monoclinic Fe2B3 (P21/m, No. 11), double counting: fixed, bands: pbesol, kelvin: 600; PBEsol+DMFT at 600 K with a fixed double counting, paramagnetic; band gap of the paramagnetic state from DMFT: 0.0 eV; m*/m_DFT from DMFT: 2.41; Sommerfeld constant per formula unit calculated within DMFT: 34.6 mJ/(mol K²); largest long-lived local moment along one axis in paramagnetic DMFT: 1.08 μB; maximum instantaneous local moment along a single axis (DMFT): 1.95 μB
BiOsO4 (C2/c); HSE; theoretical electronic band gap: 1.5 eV
monoclinic SrCaFe2As3P (Pm, No. 6); r²SCAN; magnetic moment: 0.0 Bohr magnetons per atom
hexagonal CoFeSc2GaO7 (P63mc, No. 186); r2SCAN+U; noncollinear stabilization energy relative to the most stable collinear configuration: 5.7 meV per magnetic atom; stabilisation energy of non-collinear magnetic order at fixed crystal structure: 11.7 meV per magnetic atom; E(lowest coplanar or collinear) − E(noncoplanar): 0.0 meV per magnetic atom; stabilisation energy of the lowest-energy order found (collinear or non-collinear) with respect to the candidate's own magnetic order: 10.5 meV per magnetic atom; ∠(Si, Sj) for the closest spins that are neither parallel nor antiparallel: 120 °; m_net per magnetic atom (spins free to rotate): 0.00 μB
tetragonal Ag3AlGe2 (P-4m2, No. 115); r²SCAN; formation energy: 0.2 eV/atom
MgPt4Hg3 (I4/mmm); HSE; theoretical electronic band gap: 0.0 eV
Ni3Pd4Cu (P4mm); r²SCAN (remark: the magnetic order is undecided); maximum on-site magnetic moment: 0.93 μB; magnetization: 0.35 T; unsigned degree of spin polarisation at EF: 45 %; FM stabilisation energy against the most favourable competing order: 0.0 meV per magnetic atom
orthorhombic SrCd2O3 (Immm, No. 71); AFQMC on cohesion (against r2SCAN); AFQMC correction to the cohesive energy: -0.03 eV/atom
orthorhombic CsTaS3 (Cmc21, No. 36); r2SCAN+rVV10; magnetic moment: 0.0 Bohr magnetons per atom
hexagonal LuNiO2 (P63/mcm, No. 193); r2SCAN+U; formation energy: -2.5 eV/atom
trigonal AgTaS3 (P31, No. 144); r²SCAN; magnetic moment: 0.0 Bohr magnetons per atom
rhombohedral Mn6TeO12 (R-3, No. 148); r²SCAN; formation energy: -1.8 eV/atom